ωB97M-V/SMD//B3LYP-D4 with no outer waters predicts that [PO2(OH)2]- (solvent: water) (tetrahedral, spin multiplicity 1) has a Wiberg bond order from P to oxo of 1.10 and a Wiberg bond order from P to hydroxide of 0.70.